Computed values

Compound & Symmetry & System & Theory & Result \\
\hline
Ba2CdTeO6 & Fm-3m & (110) surface, 11.8 Å film & r²SCAN & ionization potential (IP) 5.93 eV \\
HfNbRh$_{6}$ intermetallic & #123 & neutral antisite Hf on the Nb sublattice (HfNb), 32-atom cell & r²SCAN & mean outward relaxation of the nearest neighbours around the defect 0.028 angstrom; maximum atomic displacement in the host lattice 0.030 angstrom \\
Fe$_{3}$Co$_{2}$Pt$_{3}$Ni$_{4}$ intermetallic & #6 & neutral Pt-site vacancy (VPt) (next to 3 Co, 4 Fe, 1 Ni and 4 Pt), 24-atom cell & r²SCAN & near-Fermi-level density of states (DOS, window half-width ≈ 0.4 eV) 0.611 states/eV per atom; spin polarization P close to the Fermi level -50.56 %; total spin moment per cell 33.92 Bohr magnetons; largest local spin magnetic moment μ$_{spin}$ 3.235 Bohr magnetons \\
Cd8SeTe7 & Fmm2 & neutral Li interstitial, 32-atom cell & r²SCAN & calculated largest energy gap near the Fermi level 1.084 eV; calculated energy separation between the highest filled and lowest empty states 0.000 eV \\